Computed values

According to r2SCAN, a Ga atom (bonded to 4 O; 3.45 Å from the defect) at an O vacancy holding one H (charge -1; as H on metal; the missing O was bonded to 3 Ga; nearest metals Ga at 1.7 Å, Ga at 1.7 Å, Ga at 2.0 Å, Ga at 3.3 Å and Ga at 3.3 Å) in Ga₂O₃ in the amorphous phase (remark: such values missed their lab check; a learned potential made the glass; metals trap two of the electrons) has a quadrupole coupling C_Q of ⁷¹Ga of 10.0 MHz and a field-gradient asymmetry η of 0.78.

At the LAK on r²SCAN geometries level, a Ga atom (bonded to 5 O; 3.29 Å from the defect) at interstitial H (charge -1; as a hydroxyl; nearest metals Ga at 2.5 Å, Ga at 2.7 Å, Ga at 3.1 Å, Ga at 3.3 Å and Ga at 3.3 Å) in amorphous oxide of Ga and Zn in the atomic ratio 2:1 (remark: such values missed their lab check; a learned potential made the glass; metals trap two of the electrons; includes a lasting rearrangement of the glass) shows a quadrupole coupling C_Q of ⁷¹Ga of -12.0 MHz.

According to LAK on r²SCAN geometries, a Ga atom (bonded to 4 O; 3.17 Å from the defect) at an O vacancy (charge 0; the missing O was bonded to 1 Ga and 2 Zn; nearest metals Zn at 1.5 Å, Ga at 1.7 Å, Zn at 1.9 Å, Ga at 3.2 Å and In at 3.6 Å) in amorphous 1:4:1 indium-gallium-zinc oxide (remark: such values missed their lab check; a learned potential made the glass; includes a lasting rearrangement of the glass) has a quadrupole coupling C_Q of ⁷¹Ga of 14.3 MHz.

According to LAK on r²SCAN geometries, a Ga atom (bonded to 4 O; 2.69 Å from the defect) at an O vacancy with two H 4.2 and 7.2 Å away (charge +2; as one H on metal and a hydroxyl; the missing O was bonded to 3 Ga; the metals nearest to the vacant site are Ga at 1.9 Å, Ga at 2.2 Å, Ga at 2.3 Å, Ga at 3.0 Å and Ga at 3.0 Å) in amorphous oxide of In and Ga in the atomic ratio 1:5 (remark: such values missed their lab check; a learned potential made the glass) has a quadrupole coupling C_Q of ⁷¹Ga of 11.0 MHz.